r2SCAN with the gap of HSE06, with independent particles gives AgHgSeF (Pmma) a max. principal RI (λ = 1550 nm) of 2.64.